First-principles data

compound	space group	case	method	result	expt.
Cs₂La₂ZnCdS₆	Amm2, No. 38	-	LDA	theoretical lowest direct band-gap energy E_dir 2.417 eV	-
Zn5Se4Te	I-4m2	-	optB88-vdW	theoretical lowest direct band-gap energy E_dir 0.873 eV	-
gamma-Mg₂SiO₄	-	-1.5% strain applied along the [111] axis	GGA-PBEsol	theoretical lowest direct band-gap energy E_dir 5.000 eV	unstrained Mg2SiO4 (forsterite, olivine, Pnma): band gap 8.8 eV (approximate)
ScTl₂InCl₆	R3, No. 146	-3% strain applied along the [11̄00] axis	HSE	theoretical lowest direct band-gap energy E_dir 3.664 eV	-
BeCN₂	I4̄m2, No. 119	-	r²SCAN	theoretical lowest direct band-gap energy E_dir 4.565 eV	-
wurtzite CdS	-	-	HSE	theoretical lowest direct band-gap energy E_dir 2.184 eV	band gap 2.5 eV (298 K)
AlN	-	[11̄00], [112̄0] shear strain component = +1.5%	r²SCANh	theoretical lowest direct band-gap energy E_dir 5.645 eV	unstrained AlN (P63mc): band gap 6.1 eV (direct)
MgZnSn₂As₄	I4̄, No. 82	+2% biaxial strain in (100), no Poisson relaxation	LC-ωPBE	theoretical lowest direct band-gap energy E_dir 5.176 eV; elastic strain energy 9.762 meV atom⁻¹; average of the two in-plane principal stresses (tension taken as positive) 2.965 GPa	-